{"formula": "O vacancy adjacent to 2 Al atoms substituted for 2 Hf atoms near the monoclinic HfO₂(001)–amorphous SiO₂ interface", "case": "0.7 Å from interface 1 in m-HfO₂", "xc": "r2SCAN", "remark": "one site in one model; involves a charge at which the stack's own anions bond to each other; the same calculation in HSE06 missed its lab check", "(+2/0) charge transition level above the VBM of monoclinic HfO₂ [eV]": 0.48}